Simulation summary

Zn2SnO4 (P4122) with Ti on 12.5% of the Sn sites (1.5×10²¹ cm⁻³), periodic array of neutral dopants, at the undoped r2SCAN lattice, no spin-orbit coupling / LAK on r2SCAN geometries (remark: not checked against measurements) / dopant scattering potential for electrons (rms matrix element times cell volume, between states 0.81 Å⁻¹ apart and 1.69 eV from the band edge): 49 eV Å³